Calculated properties

a-InGaZnO$_4$ (low density, 5.53 g/cc), In atom (bonded to 4 O; to 5 O without the defect; 2.33 Å from the defect) at an O vacancy holding one H (charge +1; as H on metal; the missing O was bonded to 1 In, 1 Ga and 2 Zn; nearest metals Ga at 1.9 Å, Zn at 2.0 Å, In at 2.3 Å, Zn at 2.6 Å and Ga at 3.5 Å) / r²SCAN (remark: such values missed their lab check, which had only other elements; a learned potential made the glass) / ¹¹⁵In C_Q -187 MHz / quadrupole asymmetry parameter η 0.62